First-principles data

Cs2O2 (Immm), (031) surface; r2SCAN; surface energy σ: 0.17 J/m^2
Zr3Ta2C5 (R-3m); r2SCAN; shear strain at peak stress: 18 %; ideal strength τ_max for (001)[100] shear: 30.3 GPa
calcium ferrite-type CaAl2O4 (Pnma), (001) surface; r2SCAN+rVV10; surface energy σ: 1.95 J/m^2
TlGeS2 (Pnma); r2SCAN+rVV10; ΔHf: -0.46 eV atom⁻¹